Computed values

According to LDA, α-quartz GeO2 (P3221) has a formation energy of -1.86 eV/atom. Experimentally, it has a formation enthalpy of -551 kJ/mol (hexagonal, 298 K).
At the PBE level, Ni6BSi2 (#189) (sheared by +2.25% between the [1-100] and [11-20] axes) shows a mean distance to the nearest neighbour of 2.225 Å, a shortest distance from Ni to its first shell of neighbours of 2.070 Å and a longest distance from Ni to its first shell of neighbours of 2.861 Å.
According to PET-OMat-S (machine-learned potential), In2GaAlP4 (#115) (-1% equibiaxial strain in (001)) has a volume of 23.2 Å³/atom.
At the MS2 level, VTaO4 (Cmmm) (at 20 GPa) shows a computed band gap of 0.00 eV.